Q: What does r²SCAN+rVV10 give for rhombohedral Am1 Cs1 Se2 in R-3m?
A: The Cs 5p PDOS per atom integrated over occupied states is 5.9, the centroid of the occupied Cs 5p PDOS (E<sub>F</sub> = 0) is -8.98 eV, the Am 6d PDOS per atom integrated over occupied states is 1.9, the Am 5f PDOS per atom integrated over occupied states is 6.4, the centroid of the occupied Am 5f PDOS (E<sub>F</sub> = 0) is -0.82 eV and the Se 4p PDOS per atom integrated over occupied states is 4.7.

Q: What does DFT (r2SCAN) give for rhombohedral Ca2 La1 Ni6 Pt3 in R-3m?
A: The magnetization is 0.15 T and the spin polarisation at the Fermi level is -41 %.

Q: What does DFT (r2SCAN) give for monoclinic Ag1 S5 Y6 in C2/m?
A: The bare plasma frequency ω<sub>pl</sub> is 2.67 eV, the v<sub>F</sub>,rms is 3.93 ×10⁵ m/s, the ρ·λ is 29.1 ×10⁻¹⁶ Ω m², the minimum plasma frequency is 2.35 eV, the ω<sub>p</sub>,max is 2.90 eV and the electrical resistivity times electron mean free path (ρ·λ) for transport along the best axis is 25.2 ×10⁻¹⁶ Ω m².

Q: What does DFT (r2SCAN) give for orthorhombic B7 Gd3 W1 in Cmcm?
A: The Gd 5d PDOS per atom integrated over occupied states is 2.1, the centroid of the occupied Gd 5d PDOS (E<sub>F</sub> = 0) is -3.09 eV, the Gd 4f PDOS per atom integrated over occupied states is 7.0, the centroid of the occupied Gd 4f PDOS (E<sub>F</sub> = 0) is -4.30 eV, the W 5d PDOS per atom integrated over occupied states is 4.6 and the centroid of the occupied W 5d PDOS (E<sub>F</sub> = 0) is -3.44 eV.

Task: estimate the hybrid DFT (HSE06) result for trigonal K1 O8 Os2 Rb3 in P-3m1.
Answer: calculated minimum direct energy gap 2.55 eV

Q: What does DFT (r2SCAN) give for monoclinic Na3 S6 Sb1 Sc2 in C2/m?
A: The m<sub>e</sub>* (DOS) is 2.1 mₑ, the conduction band effective density of states N<sub>c</sub> at room temperature is 7.9e+19 cm⁻³, the energy difference between the first and second conduction bands is 0.04 eV, the valence-band hole effective mass is 1.4 mₑ, the effective hole mass for density of states calculations is 4.6 mₑ and the 300 K effective density of valence-band states N<sub>V</sub> is 2.5e+20 cm⁻³.

Task: estimate the r²SCAN+rVV10 result for CsLiNbCl6 in P-31c.
Answer: electron effective mass in the ab plane 10 mₑ and m<sub>e</sub>*[001] 22 mₑ

Q: What does DFT (r2SCAN) give for hexagonal Ge2 In3 Rh1 Sc3 in P-62m?
A: The ΔE<sub>f</sub> is -0.69 eV atom⁻¹.

Task: estimate the DFT (r2SCAN) result for trigonal Ga1 Ir1 Ni1 in P3m1.
Answer: second-order elastic constant C<sub>11</sub> 365 GPa, second-order elastic constant C<sub>12</sub> 190 GPa, second-order elastic constant C<sub>13</sub> 147 GPa, second-order elastic constant C<sub>33</sub> 390 GPa, second-order elastic constant C<sub>44</sub> 48.0 GPa and second-order elastic constant C<sub>14</sub> -53.0 GPa

Q: What does r²SCAN+rVV10 give for triclinic Cu<sub>2</sub>C<sub>4</sub>N<sub>2</sub>H<sub>3</sub>SCl in P-1?
A: The energy above the convex hull is 231 meV atom⁻¹, the E<sub>coh</sub> per atom is 4.72 eV atom⁻¹ and the ρ is 2.98 g/cm³.

Task: estimate the r²SCAN+U+rVV10 result for trigonal Cl6 Mn1 Sb1 Tl1 in P312.
Answer: net magnetic moment μ 0.00 Bohr magnetons per atom

Q: What does DFT (r2SCAN) give for tetragonal Mg1 Pd9 Te2 in P4/mmm?
A: The calculated VBM–CBM gap is 0.00 eV.

Q: What does DFT (r2SCAN) give for rhombohedral In1 O8 Rb4 Y3 in R-3m?
A: The average volume per atom is 16.7 Å3/atom.

Task: estimate the DFT (r2SCAN) result for monoclinic As3 Bi1 P2 Sc6 in C2/m.
Answer: closest Sc–As contact distance 2.65 angstrom, closest Sc–P contact distance 2.66 angstrom and closest Sc–Bi contact distance 2.87 angstrom

Q: What does DFT (r2SCAN) give for trigonal Ba3 Ca4 Mg3 O24 Si6 Sr2 in P3?
A: The ΔE<sub>f</sub> is -3.26 eV atom⁻¹.

Q: What does r²SCAN+rVV10 give for monoclinic Bi1 Li2 Te4 Y1 in P2/m?
A: The Y 4d PDOS per atom integrated over occupied states is 1.8, the Bi 6s PDOS per atom integrated over occupied states is 2.0, the VBM-referenced center of mass of the occupied Bi 6s partial DOS is -10.50 eV, the Bi 6p PDOS per atom integrated over occupied states is 2.5, the Te 5s PDOS per atom integrated over occupied states is 1.8 and the VBM-referenced center of mass of the occupied Te 5s partial DOS is -10.35 eV.

Q: What does DFT (r2SCAN) give for orthorhombic Sn1 Ti2 V1 in Ama2?
A: The Sn 5p PDOS per atom integrated over occupied states is 3.3 and the centroid of the occupied Sn 5p PDOS (E<sub>F</sub> = 0) is -3.24 eV.

Task: estimate the DFT (r2SCAN) result for orthorhombic Fe2 Pt3 V3 in Immm.
Answer: real dielectric function ε<sub>1</sub>(633 nm) 6.5 and imaginary part of the relative permittivity at 633 nm 29

Task: estimate the hybrid DFT (HSE06) result for monoclinic Ag1 Ba2 O8 P2 in C2/m.
Answer: largest unsigned sphere-projected magnetic moment among silver sites 0.52 μ_B

Q: What does r²SCAN shifted to the HSE06 gap give for monoclinic F1 La1 Se2 in Cm?
A: The calculated onset–gap separation (E<sub>onset</sub> − E<sub>gap</sub>) is 0.83 eV, the direct-transition absorption onset at α = 10 × 10⁴ cm⁻¹ is 2.86 eV, the linear absorption coefficient (direct transitions, 589 nm) is 2.6 per μm and the ideal solar cell efficiency for a 0.5 μm thick absorber with direct absorption only is 16.5 %.

Q: What does DFT (r2SCAN) give for orthorhombic Fe5 Pt6 Ta1 in Cmmm?
A: The absolute value of the spin moment μ<sub>S</sub> at the Ta site (SOC included) is 0.38 μ_B, the absolute value of the spin moment μ<sub>S</sub> at the Pt site (SOC included) is 0.26 μ_B and the net spin magnetisation including spin-orbit coupling is 16.27 μB per formula unit.

Task: estimate the r²SCAN+rVV10 result for rhombohedral GeAs (germanium arsenide) in R-3m.
Answer: centroid of the occupied As 4p PDOS (E<sub>F</sub> = 0) -3.61 eV

Task: estimate the r²SCAN + spin-orbit coupling result for monoclinic Sb2 Zn1 in P2<sub>1</sub>/c.
Answer: VB spin splitting 0.00 meV, α (VB spin splitting) 0.00 eV Å, conduction-band spin splitting 0.00 meV and spin-splitting parameter α of the conduction band 0.00 eV Å

Task: estimate the DFT (r2SCAN) result for rhombohedral Li4 Mn1 Se8 U3 in R-3m.
Answer: bare plasma frequency ω<sub>pl</sub> 1.53 eV, v<sub>F</sub>,rms 3.34 ×10⁵ m/s, ρ·λ 70.9 ×10⁻¹⁶ Ω m², minimum plasma frequency 0.37 eV, ω<sub>p</sub>,max 1.86 eV and electrical resistivity times electron mean free path (ρ·λ) for transport along the best axis 48.3 ×10⁻¹⁶ Ω m²